We ran r2SCAN+rVV10 on a surface O atom (bonded to 2 Hf, and to Zn of the adsorbate; level with the adsorbate-free surface's top heavy atom) beside intact adsorbed ZnEt2 on clean ($\bar{1}$11) face of HfO$_2$ in the monoclinic phase (adsorbate coverage of 0.76 per nm²) and found that its O-Hf bond length (min) is 1.99 Å, its largest bonded O–Hf distance is 2.05 Å and its r(O_surf–Zn_ads) is 2.07 Å.